Simulation summary

crystal, symmetry, case, functional, ionization energy [eV]
CuAsSe2, "Pnma, orthorhombic", "2D slab, layer count 1", TASK, 4.37
LuH2Br, "R-3m, rhombohedral", "2D slab, layer count 1", rVV10, 5.03